DFT results

We ran transition-state theory on optB88-vdW//r2SCAN+rVV10 on tricarbonyl(trimethylenemethane)ruthenium adsorbed on a full inhibitor layer of butylphosphonic acid (bound by BuPO3H2 → PC4H10O3* + ½ H2; 5.4 per nm²) on Cu(111) (clean surface) (1.48 nm² surface unit cell, gas-phase pressure of 10 Pa) (remark: not checked against measurements; with estimated vibrations) and found that its log10(θ) at adsorption-desorption equilibrium for the intact molecule, 250 °C, reactions ignored is -9.7. When bis(acetylacetonato)dicarbonylruthenium adsorbed on a full inhibitor layer of bis(dimethylamino)dimethylsilane (bound by SiMe2(NMe2)2 + H* → SiC4H12N* + C2H7N; 2.1 per nm²), less one molecule per cell, on a-SiO$_{2}$ slab with 4.1 surface OH per nm² (1.45 nm² surface unit cell, gas-phase pressure of 10 Pa) is calculated with transition-state theory on rev-vdW-DF2//r2SCAN+rVV10 (remark: not checked against measurements; one patch of a glass that a learned potential made; the reference layer relaxed to a lower form; the slab has a lower form; with estimated vibrations), the log10(θ) at adsorption-desorption equilibrium for the intact molecule, 250 °C, reactions ignored is -6.5. We ran transition-state theory on optB88-vdW//r2SCAN+rVV10 on HfCl4 adsorbed on amorphous Al$_{2}$O$_{3}$ with 7.2 × 10¹⁴ F atoms/cm² (1.11 nm² surface unit cell, gas-phase pressure of 10 Pa) (remark: not checked against measurements; includes a rearrangement of the surface; one patch of a glass that a learned potential made; the slab has a lower form) and found that its log10(θ) at adsorption-desorption equilibrium for the intact molecule, 250 °C, reactions ignored is -1.3. We ran transition-state theory on r2SCAN+rVV10 on RuO4 adsorbed on a full inhibitor layer of butanethiol (bound by BuSH → C4H9S* + ½ H2; 5.6 per nm²), less one molecule per cell, on clean (100) surface of TiN (1.78 nm² surface unit cell, gas-phase pressure of 10 Pa) (remark: not checked against measurements; its electronic state is in doubt; the adsorbed precursor is ionized, so this holds only at about one per cell; the reference layer relaxed to a lower form; with estimated vibrations) and found that its log10(θ) at adsorption-desorption equilibrium for the intact molecule, 250 °C, reactions ignored is -3.9. We ran transition-state theory on rev-vdW-DF2//r2SCAN+rVV10 on bis(2,4-dimethylpentadienyl)ruthenium adsorbed on H-terminated Si(100)-(2×1), one H per surface dimer atom (1.18 nm² surface unit cell, gas-phase pressure of 10 Pa) (remark: not checked against measurements; crowded by its periodic images) and found that its log10(θ) at adsorption-desorption equilibrium for the intact molecule, 250 °C, reactions ignored is -8.7. We ran transition-state theory on HSE06-D3(BJ)//r2SCAN+rVV10 on bis(2,4-dimethylpentadienyl)ruthenium adsorbed on amorphous Si$_{3}$N$_{4}$ with surface densities of 4.3 NH$_{2}$ and 4.3 NH per nm² (1.16 nm² surface unit cell, gas-phase pressure of 10 Pa) (remark: not checked against measurements; one patch of a glass that a learned potential made; the slab has a lower form) and found that its log10(θ) at adsorption-desorption equilibrium for the intact molecule, 250 °C, reactions ignored is -4.9. When (cyclopentadienyl)tris(dimethylamido)hafnium adsorbed on a full inhibitor layer of butanoic acid (bound by nPrCOOH → C4H7O2* + ½ H2; 6.3 per nm²), less one molecule per cell, on Ru(0001) (clean surface) (1.57 nm² surface unit cell, gas-phase pressure of 10 Pa) is calculated with transition-state theory on rev-vdW-DF2//r2SCAN+rVV10 (remark: not checked against measurements; with estimated vibrations), the log10(θ) at adsorption-desorption equilibrium for the intact molecule, 250 °C, reactions ignored is -11.2. When MoOCl4 adsorbed on a full inhibitor layer of butylphosphonic acid (bound by BuPO3H2 → PC4H10O3* + ½ H2; 5.4 per nm²) on W(110) (clean surface) (1.48 nm² surface unit cell, gas-phase pressure of 10 Pa) is calculated with transition-state theory on r2SCAN+rVV10 (remark: not checked against measurements; each molecule is taken to wait as the bound ion; the adsorbed precursor is ionized, so this holds only at about one per cell; with estimated vibrations), the log10(θ) at adsorption-desorption equilibrium for the intact molecule, 400 °C, reactions ignored is 0.0. We ran transition-state theory on HSE06-D3(BJ)//r2SCAN+rVV10 on SiH4 adsorbed on (2×1)-reconstructed Si$_{0.5}$Ge$_{0.5}$(100) with each dimer atom capped by one H (1.22 nm² surface unit cell, gas-phase pressure of 10 Pa) (remark: not checked against measurements; one random arrangement of the alloy) and found that its log10(θ) at adsorption-desorption equilibrium for the intact molecule, 250 °C, reactions ignored is -7.2. When HfCl4 adsorbed on a full inhibitor layer of butanethiol (bound by BuSH + OH* → C4H9S* + H2O; 2.7 per nm²), less one molecule per cell, on a-TiO$_{2}$ slab with 4.1 surface OH per nm² (1.46 nm² surface unit cell, gas-phase pressure of 10 Pa) is calculated with transition-state theory on optB88-vdW//r2SCAN+rVV10 (remark: not checked against measurements; one patch of a glass that a learned potential made; with estimated vibrations), the log10(θ) at adsorption-desorption equilibrium for the intact molecule, 250 °C, reactions ignored is 0.0. When HfCl4 adsorbed on a full inhibitor layer of methanesulfonic acid (bound by MeSO3H + OH* → CH3SO3* + H2O; 4.2 per nm²), less one molecule per cell, on a-HfO$_{2}$ slab with 6.7 surface OH per nm² (1.19 nm² surface unit cell, gas-phase pressure of 10 Pa) is calculated with transition-state theory on ωB97M-V//r2SCAN+rVV10 (remark: not checked against measurements; one patch of a glass that a learned potential made; the reference layer relaxed to a lower form; with estimated vibrations), the log10(θ) at adsorption-desorption equilibrium for the intact molecule, 250 °C, reactions ignored is -0.6. When Mo(CO)6 adsorbed on a full inhibitor layer of (dimethylamino)trimethylsilane (bound by SiMe3(NMe2) → SiC5H14N* + ½ H2; 2.0 per nm²) on Mo(110) (clean surface) (1.54 nm² surface unit cell, gas-phase pressure of 10 Pa) is calculated with transition-state theory on rev-vdW-DF2//r2SCAN+rVV10 (remark: not checked against measurements; it binds more strongly between the inhibitors; its electronic state is in doubt; with estimated vibrations), the log10(θ) at adsorption-desorption equilibrium for the intact molecule, 250 °C, reactions ignored is -10.9.